Compound & Space group & Case & Functional & Remark & Result \\
\hline
cubic titanium nitride (TiN) & Fm-3m & vacancies created by randomly removing N atoms, 12.0 defects per 100 lattice sites, i.e. 24% of the N sublattice & PBEsol & - & density of states at the Fermi level 0.49 states/(eV atom) \\
dissociative electron ionisation of isolated GaO(OH) (products: GaO, OH⁺, 2 e⁻) & - & - & CCSD(T)//ωB97X-D3(BJ) & not checked against measurements & thermochemical threshold energy at 0 K 16.77 eV \\